Computed values

formula & space group & method & result \\
\hline
K₂Th₂S₅ & Cmce & r²SCAN+rVV10 shifted to the HSE06 gap & calculated blueshift of the absorption onset from the bandgap 1.03 eV; optical absorption edge at 10 μm⁻¹ (direct transitions only) 3.43 eV; direct contribution to the absorption coefficient at 589 nm 0.81 per μm; photovoltaic efficiency limit of a 0.5 μm film from direct optical transitions 11.9 % \\
Na2Cu(SeO4)2 & P-1 & r²SCAN shifted to the HSE06 gap & n(589 nm) at 26° from c 1.59; refractive index for 589 nm light polarised at an angle of 17° to the a-axis 1.68; principal refractive index at 589 nm (34° from b) 1.69 \\
K₂YbCdAs₂ & P-4m2 & r²SCAN+rVV10 & conduction-band density-of-states effective mass 0.59 m0; conduction band effective density of states Nc at room temperature 1.1e+19 cm^-3; energy separation to the next conduction band 0.65 eV; ΔE(VB1–VB2) 0.00 eV \\
Ba₂CmReO₆ & Fm-3m & r2SCAN meta-GGA & mean Ba Bader volume 23.4 Å^3; ⟨V_Bader⟩(Cm) 16.1 Å^3; mean Re Bader volume 10.1 Å^3; mean O Bader volume 13.5 Å^3 \\
Ba₃BeZr₆Cl₁₈ & R-3c & HSE06 hybrid DFT & calculated bandgap 1.69 eV \\
ZrTi2Ni9 & R-3m & r2SCAN meta-GGA & CIE 1976 lightness 85; CIELAB a* -2; b* value 0.00; CIELAB chroma C* 2 \\
Ca₂CrWO₆ & P-1 & r²SCAN+U & G 76.6 GPa; modulus of elasticity in tension 202 GPa; Poisson's ratio 0.32; ρ 5.98 g cm⁻³; bulk modulus B 182 GPa; universal anisotropic index 1.2 \\
CuPdRhSe4 & Imma & r2SCAN meta-GGA & calculated bandgap 0.00 eV \\
Tl₂AuBr₅ & C2/m & r²SCAN+rVV10 shifted to the HSE06 gap & long-wavelength refractive index 2.69; ε∞ 7.23; refractive index at 589 nm 3.13; optical anisotropy Δn in the long-wavelength limit 0.964; birefringence (λ = 589 nm) 1.635; optical absorption edge at 1 μm⁻¹ (direct transitions only) 1.57 eV \\
YAmO4 & R-3m & r2SCAN meta-GGA & absolute value of the spin moment μS at the Am site (SOC included) 3.90 μ_B; absolute value of the spin moment μS at the O site (SOC included) 0.14 μ_B; total spin moment (SOC included) 3.86 μB per formula unit \\
C₂₆H₃₂N₄O₈Zn & P-1 & r²SCAN+rVV10 & formation energy -0.34 eV per atom \\
UVN₂ & Pnma & r2SCAN meta-GGA & density of states at the Fermi level 0.36 per eV per atom \\